Computed values

formula  symmetry  system  functional  E_vac − E_VBM [eV]
CsAcO2  P63/mmc, No. 194  (0001) surface  r2SCAN+rVV10  2.07
PbB2O4  Pbcn, No. 60  (001) surface  r²SCAN  5.56
NaMo2(PO4)3  R-3c, No. 167  (01-12) surface  r2SCAN+rVV10  5.70
GaAlSe3  C2/m  (100) surface  r2SCAN+rVV10  6.22